{"compound": "molybdenite (MoS2)", "space_group": "P63/mmc", "system": "Ge_S", "method": "DD-RSH-CAM", "acceptor level (0/1−) above Ev [eV]": 0.25, "acceptor level (0/1−) below Ec [eV]": 1.22, "double acceptor level (1−/2−) above Ev [eV]": 0.96, "double acceptor level (1−/2−) below Ec [eV]": 0.50}
{"compound": "N adatom on fcc Ir(111), one per surface cell", "system": "in-plane cell area 102 Å²", "method": "r²SCAN + Boltzmann transport", "remark": "this method missed its lab check", "diffuse scattering fraction 1 - p (0 for specular scattering)": 0.702, "thickness-normalized surface resistivity contribution, Δρ·t per surface, thick film [μΩ cm nm]": 4.12, "defect cross-section for diffuse scattering [Å²]": 20.1, "defect contribution to resistivity times film thickness, relative to the clean surface and normalized to 1 defect/nm² [μΩ cm nm]": 1.18}